A Zn atom (bonded to 4 O; 2.35 Å from the defect) at interstitial H (charge -1; as a hydroxyl; nearest metals Zn at 2.3 Å, Zn at 2.5 Å, Zn at 2.5 Å, Zn at 2.6 Å and Ga at 2.9 Å) in amorphous multicomponent oxide with In, Ga and Zn cations in a mole ratio of 1:1:4 was studied in DFT (r2SCAN) (remark: such values missed their lab check; a learned potential made the glass; it may ionize in a larger cell; metals trap two of the electrons, and in HSE06 such forms are almost never as stable as charge +1; includes a lasting rearrangement of the glass), where its quadrupole coupling C_Q of ⁶⁷Zn equals -26.1 MHz and its field-gradient asymmetry η equals 0.67.

a near-interface O vacancy in HfO2/SiO2/strained Si0.75Ge0.25(001) (in-plane lattice constant of Si) (depth 1.3 Å into a-SiO2 above interface 1, the upper Si0.75Ge0.25(001) face, bonded to 2 Si) was studied in hybrid DFT (HSE06) (remark: one site in one model; a metastable level; not converged with the cell's size; this method missed its lab check), where its transition level above valence band of Si0.75Ge0.25 (+2/+1) equals 0.16 eV, its transition level below conduction band of Si0.75Ge0.25 (+2/+1) equals 0.76 eV, its transition level above valence band of amorphous SiO2 (+2/+1) equals 4.28 eV, its transition level below conduction band of amorphous SiO2 (+2/+1) equals 3.19 eV, its transition level above valence band of amorphous HfO2 (+2/+1) equals 3.61 eV and its transition level below conduction band of amorphous HfO2 (+2/+1) equals 1.95 eV.

Within RPBE on rescaled r2SCAN geometries, a free-standing [111] NW (diameter 1.26 nm) of titanium mononitride in #225 (modeled as a periodic Ti48N48 cell of 96 atoms) (remark: not checked against measurements) is found to have an excess energy over the bulk crystal (0 K) of 0.462 eV/atom and an excess energy per nominal surface area (0 K) of 2.41 J/m².

Within PBEsol on HSE06 geometries, a Hf–Li defect pair (Hf_Ga–Li_Ga) in beta-gallia (charge 0, spin 1/2, on the Ga site with 6 O at a mean 2.00 Å and the Ga site with 6 O at a mean 2.00 Å, about C1 symmetry, nucleus: O with 3 Ga at 1.84 to 1.96 Å, 2.99 Å from the atom with the most spin) is found to have an isotropic ¹⁷O hyperfine coupling a of -5.46 MHz, an axial ¹⁷O hyperfine coupling b (A∥ = a + 2b) of -8.83 MHz, a quadrupole coupling eQVzz/h of ¹⁷O of 4.13 MHz and a net spin on the atom (in its Voronoi cell) of 0.055 electrons.

the transition state of the gas-phase ligand exchange RhCl3 + Si(CH3)3(N(CH3)2) → Rh(N(CH3)2)Cl2 + SiCl(CH3)3 (on the triplet surface) was studied in ωB97X-D3(BJ), where its Si-Cl distance (forming bond) equals 2.26 Å and its Si-Cl Mayer bond order (forming bond) equals 0.68.

Within r2SCAN-D4//ωB97X-D3(BJ), gas-phase electron-impact dissociative ionization of TiCl4·THF to TiCl4⁺ + neutral THF, with 2 electrons outgoing (thf: tetrahydrofuran) (remark: not checked against measurements) is found to have a thermochemical threshold energy at 0 K of 11.69 eV.

An O atom (bonded to 2 Ga and 1 Zn; 2.86 Å from the defect) at interstitial H (charge -1; as H on metal; nearest metals Zn at 1.7 Å, Zn at 1.8 Å, Ga at 3.0 Å, Ga at 3.1 Å and Ga at 3.1 Å) in a-GaZnO (Ga:Zn = 1:1) was studied in DFT (r2SCAN) (remark: not checked against measurements; a learned potential made the glass; usually not the lowest form at this charge; without the cell's charged background, about 0.2 eV higher per unit of positive charge; with the core hole its sign may differ), where its initial-state O 1s binding-energy shift (relative to its element's mean in the defect-free film) equals 0.05 eV and its initial-state O 1s binding-energy shift (relative to the same atom without the defect) equals -0.36 eV.

Within B3LYP-D4/C-PCM with 12 explicit outer waters, the aqueous species Ti(H2PO4)(H2O)5²⁺ (octahedral, doublet, ligand bound by 1 phosphoryl O, protonated at phosphoryl O ×2; ligand, in any protonation state: phosphate) is found to have a mean bond length from Ti to the ligand's phosphoryl O of 1.941 Å, a mean bond length from Ti to water of 2.097 Å, a number of hydrogen bonds donated to the outer waters of 10 and a number of hydrogen bonds accepted from the outer waters of 1.

the aqueous cleavage of the Si-Si bond of SiF3-SiH(SiH3)2 (a cluster model of silicon) by HF (3 further explicit waters, etchant at 1 mol/L, associative path) was studied in ωB97M-V/SMD//B3LYP-D4 (remark: this method missed its lab check), where its Gibbs energy of the reactant complex relative to the separated reactants (25 °C) equals 20.7 kJ/mol, its Gibbs energy of the first transition state relative to the separated reactants (Si-F forms and H transfer, 25 °C) equals 29.3 kJ/mol, its Gibbs energy of the first intermediate relative to the separated reactants (adduct, 25 °C) equals 0.8 kJ/mol, its Gibbs energy of the second transition state relative to the separated reactants (Si-Si breaks, 25 °C) equals 83.5 kJ/mol, its Gibbs energy of the second intermediate relative to the separated reactants (with the bond broken and a new group on the center, 25 °C) equals 75.5 kJ/mol and its Gibbs energy of the product complex relative to the separated reactants (25 °C) equals -88.8 kJ/mol.

Within DFT-PBEsol, Zr at the [001] Σ13 (510) symmetric tilt grain boundary in bcc Mo (one segregated atom for every 0.76 nm² of boundary) (remark: the same calculation in r2SCAN missed its lab check) is found to have a segregation energy from a substitutional site in bulk Mo (negative if bound) (most stable site) of -1.20 eV.

An O atom (in C4H8O; bonded to C, and to Si of the surface) of reacted butanal (turned into C5H11O (with CH3 from the slab, on Si)) on amorphous SiO2 terminated with 2.1 OSiMe3 and 2.1 OH per nm² (θ = 0.69 nm⁻²) was studied in HSE06 ΔSCF on r2SCAN+rVV10 geometries (remark: not checked against measurements; one small patch, and a learned potential made the glass; the surface is metastable, as it has a lower form; other products may be lower), where its core-level O 1s binding-energy shift (relative to O bonded to C in gaseous butanal) equals -1.69 eV.

Within HSE06-D3(BJ)//r2SCAN+rVV10, the etch step CHF3(g) → CHF2 (on 1 O) + F (on 1 Ge) (CHF3 breaking its C-F bond) on bare rutile GeO2(110) (1.07 nm² cell) (remark: sensitive to the slab's thickness) is found to have a computed gap of the thin slab with its surface states (before the step) of 3.49 eV, a highest occupied level of the slab (before the step, relative to vacuum) of -9.17 eV, a lowest unoccupied level of the slab (before the step, relative to vacuum) of -5.68 eV, a computed gap of the thin slab with its surface states (at the transition state) of 3.53 eV and a computed gap of the thin slab with its surface states (with the products adsorbed) of 3.55 eV.

Within DD-RSH-CAM, substitutional Si on the La site in rhombohedral perovskite lanthanum aluminum oxide (remark: this method missed its lab check) is found to have a highest stable charge of 1 e and a lowest stable charge of -1 e.

An ordered monolayer of the thiol C12H26S (R-SH → RS* + ½ H2, R = dodecyl) on bare Ni(111) surface (coverage 5.5 molecules nm⁻², 2 per surface cell) was studied in rev-vdW-DF2 (remark: this kind of calculation missed its lab check; not fully relaxed), where its monolayer thickness (from the uncoated surface's top atom to the molecules', not counting H) equals 16.0 Å.

Within hybrid DFT (HSE06), missing O atom with N added, near the boundary of amorphous HfO2 on amorphous In2O3 (d_int = 6.5 Å (in a-In2O3, from interface #1)) (remark: one site in one model; the defect moves or rebonds away from this site; its depth differs with its charge) is found to have a net spin moment (charge state +5) of 0.00 μB, a length of the N atom's shortest bond, to O (charge state +5) of 1.223 Å and an intrinsic atomic orbital (IAO) charge of the N atom (charge state +5) of 0.37 e.

Within r2SCAN+rVV10, a surface O atom (bonded to H, and to Si of the adsorbate; accepting an H bond from O, donating an H bond to Cl; 0.9 Å above the adsorbate-free surface's top heavy atom) beside reacted SiMe3Cl (split into C3H10OSi (with OH from the slab, with no bond to the surface) and Cl (on Zn)) on ZnO(10-10) (wurtzite), hydroxylated, with 3.0 terminal OH/nm², 3.0 bridging OH/nm² and 3.0 H2O/nm² (θ = 0.75 nm⁻²) (remark: other products may be lower) is found to have a bond length O-H of 0.97 Å, a bond length O-Si (to the adsorbate) of 1.68 Å, a hydrogen-bond length from H to its acceptor (accepted from O) of 1.75 Å and a hydrogen-bond length from H to its acceptor (donated to Cl) of 2.26 Å.

A Mo atom (in F4Mo; bonded to 4 F, and to Al of the surface) of reacted MoF6 (split into F4Mo (on Al) and 2 × F (on Al)) on bare Al(111) (coverage 0.91 per nm²) was studied in r2SCAN ΔSCF on r2SCAN+rVV10 geometries (remark: not checked against measurements; other products may be lower; less sure for a transition metal in a compound), where its core-level Mo 3d5/2 binding-energy shift (relative to Mo bonded to 6 F in gaseous MoF6, after adding the adsorbate-free surface's work function) equals -11.12 eV, its initial-state part of the Mo 3d5/2 shift (relative to Mo bonded to 6 F in gaseous MoF6, after adding the adsorbate-free surface's work function) equals -6.32 eV and its final-state (screening) part of the Mo 3d5/2 shift (relative to Mo bonded to 6 F in gaseous MoF6, after adding the adsorbate-free surface's work function) equals -4.80 eV.

The reaction 1/2 I2(g) → I(surface) on gold (100) surface, bare before adsorption, with 8.9 × 10¹⁴ I atoms/cm² adsorbed (A = 1.34 nm² per surface cell) was studied in r2SCAN+rVV10 (remark: this method missed its lab check; a rebuilt layer, which a real surface needn't reach), where its mean reaction energy (from zero up to this coverage) equals -0.99 eV and its mean reaction energy (from 5.9 per nm² up to this coverage) equals -0.08 eV.

A N–Ti defect pair (N_O–Ti_Zr) in monoclinic zirconium oxide in #14 (charge 0, spin 1/2, on the O site with 3 Zr at a mean 2.09 Å, about C1 symmetry, nucleus: O with 3 Zr at 2.03 to 2.18 Å, 2.82 Å from the atom with the most spin) was studied in hybrid DFT (HSE06) (remark: this charge is never the stable one), where its isotropic ¹⁷O hyperfine coupling a equals -8.91 MHz, its axial ¹⁷O hyperfine coupling b (A∥ = a + 2b) equals -4.74 MHz, its net spin on the atom (in its Voronoi cell) equals 0.028 electrons, its net s spin on the atom (in its PAW sphere) equals 0.001 electrons and its net p spin on the atom (in its PAW sphere) equals 0.023 electrons.

A Si–O defect pair (Si_Y–O_i) in cubic yttrium(III) oxide (charge -1, C1 symmetry, local vibrational mode: the 5th highest of 5 found about its light atoms) was studied in DFT (r2SCAN) (remark: its lab check passed, but had no case like this; may lie within the host's longitudinal optical band), where its isotope shift of the harmonic wavenumber (¹⁸O in place of ¹⁶O at the defect's O) equals -5.3 cm-1.

the reaction SiH3CH3* → SiH2CH3* + H* on Si-terminated NiSi2(111) precovered with 7.8 CO per nm² (1.15 nm² cell) was studied in optB88-vdW//rev-vdW-DF2 (remark: the same calculation in rev-vdW-DF2 missed its lab check on clean surfaces' barriers; the layer has a lower arrangement that the search missed; the surface itself rearranges; the layer is metastable), where its energy of the transition state relative to the gas-phase reactant equals 0.03 eV.

A Nb–F defect pair (Nb_Hf–F_i) in monoclinic hafnium dioxide in #14 (charge 0, atom: F with 3 Hf at 2.14 to 2.46 Å and 6 O at 2.26 to 2.57 Å, part of the defect) was studied in PBEsol ΔSCF on r2SCAN geometries (remark: such values missed their lab check, which had only other elements), where its core-level F 1s binding-energy shift (relative to F on O's site at charge +1) equals -1.90 eV.

Within PBEsol on rescaled r2SCAN geometries, a free-standing 0.59 nm thick (001) film of TaAs in I41md (4 atomic layers, unlike faces with the top one Ta-terminated, with 8.4 N atoms/nm² adsorbed in an ordered layer on the top face, 300 K, current along the more conductive in-plane <100> axis) (remark: not checked against measurements) is found to have a ballistic conductance per width (Fermi level shifted by -0.2 eV) of 6.39 G₀/nm, a ballistic conductance per width (Fermi level shifted by -0.1 eV) of 8.45 G₀/nm, a ballistic conductance per width (Fermi level shifted by +0.1 eV) of 5.04 G₀/nm and a ballistic conductance per width (Fermi level shifted by +0.2 eV) of 4.18 G₀/nm.

MgCp2 adsorbed on hydroxylated α-Al2O3(0001), with 15.3 bridging OH per nm² (coverage 0.73 per nm², intact) was studied in r2SCAN+rVV10 (remark: not checked against measurements; partly dissociated, with a bond stretched by over 18%), where its adsorption energy (negative if bound) equals -1.16 eV.

Within r2SCAN+rVV10, polar orthorhombic (Pca21) Hf0.5Zr0.5O2 ((101) film at +1% biaxial strain, one quasi-random Hf16Zr16O64 cell, uniform polarization reversal through the tetragonal structure) (remark: this method missed its lab check; real films switch at far lower fields) is found to have an intrinsic coercive field from the path's steepest slope (forward) of 13.8 MV/cm and an intrinsic coercive field from the path's steepest slope (backward) of 13.8 MV/cm.

Within DFT-PBEsol, the band of the rock of CH3 bonded to Si (mixed with the antisymmetric Si-C stretch of CH3 bonded to Si; the 2nd highest in wavenumber of 3 such; 2 modes per cell) at the reacting site after the step N-H* + SiMe3(NMe2) → N-SiMe3* + HNMe2 on β-phase Si3N4 (10-10) surface with areal densities of 4.5 NH2/nm² and 4.5 NH/nm² (A_cell = 1.3 nm²) (remark: not checked against measurements; the product may have lower forms; rough, from few k-points) is found to have an infrared intensity (per cell, summed over both in-plane directions) of 48 km/mol.

An As–F defect pair (As_N–F_N) in gallium(III) nitride (spin magnetic moments of 0 and 1 μB in charge states +2 and +1, respectively, metastable in charge state +2) was studied in HISS + one-dimensional multiphonon theory with HSE06 coupling (remark: one charge is never the lowest (negative U); one vibration describes it poorly; from an extrapolated curve; near or past the s-wave limit, so it only shows fast capture; such values missed their lab check badly, and real capture can be far faster), where its direct multiphonon capture cross-section at 300 K (electron capture at charge +2) equals 2e-12 cm².

Within DFT (LDA), anatase TiO2 co-doped with 1 B and 1 Ta on Ti sites per 16 formula units (most stable arrangement identified, P1 cell fully relaxed at 0 GPa, ideal anatase axis convention with a ≤ b) (remark: not checked against measurements; includes local shifts around the defects) is found to have a mean polar displacement of Ti along a of 0.010 Å, a mean polar displacement of Ti along b of 0.007 Å and a mean polar displacement of Ti along c of 0.003 Å.

the gas-phase dissociative electron attachment e⁻ + NbF5(PMe3) → NbF4(PMe3)⁻ + F was studied in r2SCAN-D4//ωB97X-D3(BJ) (remark: not checked against measurements), where its thermochemical threshold energy at 0 K equals 4.67 eV.

Within DFT (r2SCAN), an O atom (bonded to 3 Ga; to 2 Ga without the defect; 3.55 Å from the defect) at an O vacancy (charge +2; the missing O was bonded to 3 Ga; nearest metals Ga at 1.4 Å, Ga at 2.2 Å, Ga at 2.4 Å, Ga at 3.4 Å and Ga at 3.5 Å) in a-InGaO (In:Ga = 1:5) (remark: not checked against measurements; a learned potential made the glass; the structure isn't a minimum in HSE06; includes a lasting rearrangement of the glass; without the cell's charged background, about 0.2 eV higher per unit of positive charge; with the core hole its sign may differ) is found to have an initial-state O 1s binding-energy shift (relative to its element's mean in the defect-free film) of 0.26 eV and an initial-state O 1s binding-energy shift (relative to the same atom without the defect) of 1.28 eV.

Within DFT-PBEsol, interphase-boundary diffusion of Ge along coincidence-matched Rh(111)/Al-terminated α-Al2O3(0001) (3:1 surface unit cells, twist angle 30°, in-plane strain in Al2O3 of -2.2% and -2.2%) (remark: the same calculation in r2SCAN missed its lab check; an idealized interface; the cell's two interfaces act on each other across the thin layer) is found to have a segregation energy from its most stable site in bulk Rh (negative if bound) of -0.31 eV.

Within harmonic transition-state theory on optB88-vdW//rev-vdW-DF2, CH3OH* → CH2OH* + H* on Ru(10-15) already carrying 5.9 × 10¹⁴ C2H5/cm² (lateral cell area: 1.35 nm²) (remark: the same calculation in rev-vdW-DF2 missed its lab check on clean surfaces' barriers; the layer has a lower arrangement that the search missed; the barrier may be too high, as the path starts above the reactants' lowest state; the layer rearranges into a higher form than its reference, and a lower one may exist; the search may have missed a lower arrangement of the layer) is found to have a log10 of the forward rate constant in s⁻¹ (200 °C) of 0.7, a log10 of the forward rate constant in s⁻¹ (300 °C) of 2.7, a log10 of the forward rate constant in s⁻¹ (400 °C) of 4.1 and a log10 of the reaction probability per collision from the gas (300 °C, if the layer doesn't block it) of -10.1.